DFT (r2SCAN) gives Si-site In impurity at the 90-degree Shockley partial dislocation in Si (Fd-3m) (Burgers vector 1/6⟨112⟩, line along ⟨110⟩, glide plane (111), core structure: glide set, with the single-period reconstruction, one defect per 15.4 Å of line) (remark: not checked against measurements) a charge transition level ε(0/-1) in the bulk, relative to the VBM of 0.07 eV. DFT (r2SCAN) gives substitutional Cu on the Ga site at the As-core 30° Shockley partial in GaAs (F-43m) (Burgers vector 1/6⟨112⟩, line along ⟨110⟩, glide plane (111), core structure: glide set, with its core atoms paired along the line, one defect per 16.0 Å of line) (remark: not checked against measurements; includes the potential of a charged line, which depends on the cell) a 0/-1 charge-state transition energy at the dislocation core, referenced to the bulk valence band edge of 0.18 eV and a -1/-2 charge-state transition energy at the dislocation core, referenced to the bulk valence band edge of 0.54 eV. DFT (r2SCAN) predicts that F on C's site at the Si core of the basal 30° Shockley partial in SiC (P63mc) (4H polytype, Burgers vector 1/3⟨1-100⟩, line along ⟨11-20⟩, glide plane (0001), core structure: glide set, with its core atoms paired along the line, one defect per 12.3 Å of line) (remark: not checked against measurements) has a +1/-1 charge-state transition energy at the dislocation core, referenced to the bulk valence band edge of 1.97 eV, a charge transition level ε(+3/+1) in the bulk, relative to the VBM of 0.74 eV, a charge transition level ε(+1/0) in the bulk, relative to the VBM of 2.42 eV and a charge transition level ε(0/-1) in the bulk, relative to the VBM of 2.60 eV.